Ga₃AlP₄ in P4̄3m, I dopant on a P site, atomically ordered alloy; r²SCAN; nearest-neighbour I–Al distance, charge state +2: 2.72 Å; magnitude of the I displacement from its lattice site for defect charge +2: 0.02 Å; nearest-neighbour I–Al distance, charge state 0: 2.66 Å; magnitude of the I displacement from its lattice site for defect charge 0: 0.06 Å